Calculated properties

| Formula | Symmetry | System | Method | Remark | Result |
|---|---|---|---|---|---|
| WRu₄Al₃ | I4/mmm | -2.25% uniaxial strain along [100] | rev-vdW-DF2 | - | DOS within ~0.2 eV of E_F 0.322 states/eV per atom |
| AgFe₂IO₆ | R3 | - | r2SCAN | without LO-TO splitting | highest optical phonon frequency at Γ 672 cm⁻¹ |
| HfInSeS | R3m | - | PBEsol | - | ΔE_f -1.05 eV/atom |
| SrH₄O₂BrCl | Cm | - | HSE06 | - | ΔE_f -1.56 eV/atom |